Simulation summary

With r2SCAN+U+rVV10, we obtain for CoSb2O3Cl2 (P-1) a me* of 0.83 m0.

With r²SCAN, we obtain for AgBi2CuO2Se2 (P-4m2) a me* of 0.23 m0.

Calculations on Ba3Lu2MoO9 (P-3m1) with r²SCAN yield a me* of 1.40 m0.

Calculations on Ba4ZnTiTa2O12 (P4/mmm) with r²SCAN yield a me* of 0.65 m0.